Calculated properties

PBEsol gives cubic barium titanium oxide (space group Pm-3m, #221) ([110]–[001] shear strain: +0.75%) (remark: doubtful) a frequency of the lowest Γ-point optical mode (negative values denote imaginary frequencies) of -179.1 cm-1.